We ran SevenNet-0 (machine-learned potential) on a neutral Al-on-In antisite (site 3 of 3) in In3GaAl2N6 (P3m1) (36-atom cell, from the pure elements) and found that its formation energy is -3.20 eV.
When the neutral point defect Cuᵢ in scheelite-type BaWO₄ (24-atom simulation cell, with respect to the elemental phases) is calculated with DFT-PBE, the formation energy is 3.75 eV.
We ran PET-OMat-S+D3(BJ) (machine-learned potential) on a neutral Ta vacancy (site 1 of 2) in MgHfTa2O8 (P2) (24-atom cell, from the pure elements) and found that its formation energy is 17.95 eV.
We ran MACE-MPA-0 (machine-learned potential) on the neutral point defect V_O in cubic Lu₂O₃ (supercell of 40 atoms, under oxygen-rich conditions) and found that its formation energy is 5.17 eV.
We ran r2SCAN+D3(BJ) on the neutral point defect V_Al (6-fold site) in Ag1 Al5 S8 (F4̄3m, No. 216) (28-atom simulation cell, with respect to the elemental phases) (remark: doubtful: it includes the strain energy of another functional's geometry) and found that its formation energy is 5.75 eV.
When the neutral point defect P_Al (4-fold site) in Al2 N1 P1 (R3m, No. 160) (28-atom simulation cell, with respect to the elemental phases) is calculated with DFT-PBE (remark: doubtful: it includes the strain energy of another functional's geometry), the formation energy is 1.90 eV.
When a neutral C interstitial in Ag (Fm-3m) (27-atom cell, from the pure elements) is calculated with DFT-r2SCAN (remark: doubtful), the formation energy is 4.17 eV.
We ran DFT (LDA) on the neutral point defect V_Te in Ni1 Te2 (Pa3̄, No. 205) (supercell of 24 atoms, under tellurium-rich conditions) (remark: doubtful: it includes the strain energy of another functional's geometry) and found that its formation energy is 1.93 eV.
When the neutral point defect Bi_Sb in Bi1 La4 Sb3 (Pm3̄m, No. 221) (32-atom simulation cell, with respect to the elemental phases) is calculated with PBE+D3(BJ) (remark: doubtful: it includes the strain energy of another functional's geometry), the formation energy is 0.37 eV.
When a neutral Ga vacancy (3-fold site) in Ga3AsN2 (Cmc21) (36-atom cell, from the pure elements) is calculated with SevenNet-l3i5 (machine-learned potential), the formation energy is 1.23 eV.
When the neutral point defect Liᵢ in cubic ZnSe (supercell of 32 atoms, under selenium-rich conditions) is calculated with MACE-MPA-0+D3(BJ) (machine-learned potential), the formation energy is -0.64 eV.
When the neutral point defect Te_Zn in C1 Sn1 Te1 Zn1 (R3m, No. 160) (28-atom simulation cell, with respect to the elemental phases) is calculated with DFT-PBE (remark: doubtful: it includes the strain energy of another functional's geometry), the formation energy is 3.20 eV.
When the neutral point defect Cᵢ in C1 N1 Nb1 Zr1 (P4/mmm, No. 123) (32-atom simulation cell, with respect to the elemental phases) is calculated with optB88-vdW (remark: doubtful: it includes the strain energy of another functional's geometry), the formation energy is 4.46 eV.
When the neutral point defect Cᵢ in Nb1 S1 (P3̄m1, No. 164) (supercell of 36 atoms, under niobium-rich conditions) is calculated with WC (remark: doubtful: it includes the strain energy of another functional's geometry), the formation energy is 2.72 eV.
We ran SevenNet-0 (machine-learned potential) on the neutral point defect Si_Ge in Ge1 Si2 (Imm2, No. 44) (supercell of 30 atoms, under germanium-rich conditions) and found that its formation energy is 0.04 eV.
We ran SevenNet-l3i5 (machine-learned potential) on the neutral point defect Ba_Nb in Ba1 Nb2 O6 Sr1 (P4/mmm, No. 123) (30-atom simulation cell, with respect to the elemental phases) and found that its formation energy is 1.85 eV.
When the neutral point defect V_B in B6 La1 (Pm3̄m, No. 221) (supercell of 28 atoms, under lanthanum-rich conditions) is calculated with PET-MAD-S 1.6 (machine-learned potential), the formation energy is 2.43 eV.
We ran PBE+D3(BJ) on the neutral point defect V_Li in hexagonal LiIO₃ (30-atom simulation cell, with respect to the elemental phases) (remark: doubtful: it includes the strain energy of another functional's geometry) and found that its formation energy is 5.00 eV.
When a neutral Y vacancy in InYSc2N4 (Pmm2) (32-atom cell, from the pure elements) is calculated with DFT-PBE, the formation energy is 8.93 eV.
We ran PBE+D3(BJ) on a neutral Bi-on-Se antisite (3-fold site) in Bi3Se4 (R-3m) (28-atom cell, Bi-rich) and found that its formation energy is -0.27 eV.
We ran DFT-r2SCAN on the neutral point defect V_N (next to 2 Si) in Hf1 N8 Si5 (I4̄, No. 82) (28-atom simulation cell, with respect to the elemental phases) and found that its formation energy is 3.34 eV.
When the neutral point defect V_O (next to 1 Li, 1 Nb and 1 Ta) in Li2 Nb1 O6 Ta1 (Amm2, No. 38) (30-atom simulation cell, with respect to the elemental phases) is calculated with DFT-PBE, the formation energy is 5.66 eV.
When the neutral point defect V_Mo (site 1 of 2) in C2 Mo1 Si1 (P3m1, No. 156) (32-atom simulation cell, with respect to the elemental phases) is calculated with SevenNet-0 (machine-learned potential), the formation energy is 3.84 eV.
We ran MACE-MPA-0 (machine-learned potential) on the neutral point defect V_Ni in Co1 Ni2 S4 (I4₁/amd, No. 141) (28-atom simulation cell, with respect to the elemental phases) and found that its formation energy is 2.16 eV.
When the neutral point defect S_W (site 3 of 3) in Nb1 S7 Se1 W3 (P3m1, No. 156) (36-atom simulation cell, with respect to the elemental phases) is calculated with DFT-r2SCAN (remark: doubtful: it includes the strain energy of another functional's geometry), the formation energy is 5.87 eV.
We ran DFT-PBEsol on the neutral point defect V_Ga (site 2 of 2) in As6 Ga5 In1 (P31m, No. 157) (36-atom simulation cell, with respect to the elemental phases) and found that its formation energy is 2.92 eV.
When the neutral point defect V_Ti in Hf1 O4 Ti1 (I4̄m2, No. 119) (30-atom simulation cell, with respect to the elemental phases) is calculated with DFT-PBEsol, the formation energy is 15.75 eV.
We ran DFT-PBE on a neutral Zn vacancy (site 1 of 2) in MgZnO2 (R3m) (32-atom cell, from the pure elements) and found that its formation energy is 5.41 eV.
When the neutral point defect V_N in C1 N2 Ti3 (P3̄m1, No. 164) (24-atom simulation cell, with respect to the elemental phases) is calculated with DFT-PBE, the formation energy is 2.53 eV.
We ran PET-OMAD-S (machine-learned potential) on the neutral point defect Hf_Al (site 2 of 4) in Al4 C5 Hf1 Zr1 (R3m, No. 160) (33-atom simulation cell, with respect to the elemental phases) and found that its formation energy is -0.30 eV.
We ran DFT-PBEsol on a neutral Mg interstitial in MgZn3O4 (P3m1) (32-atom cell, from the pure elements) and found that its formation energy is 2.03 eV.
We ran DFT-PBE on the neutral point defect Geᵢ in Ge1 Pb1 Si14 (P4̄2m, No. 111) (32-atom simulation cell, with respect to the elemental phases) (remark: doubtful: it includes the strain energy of another functional's geometry) and found that its formation energy is 2.45 eV.